DFT results

We ran B3LYP on Y$_3$LuS$_4$Te$_2$ in #5 and found that its computed bandgap energy is 2.98 eV.